Calculated properties

formula & case & theory & pre-cleavage Ga-C bond length [Å] \\
\hline
otherwise bare GaP(001)(2×4) mixed-dimer surface & reaction C2H5* → C2H5(g) (desorption of a radical) at a surface Ga atom, one P neighbor left uncapped, A$_{cell}$ = 2.36 nm² & r2SCAN+rVV10 & 1.98 \\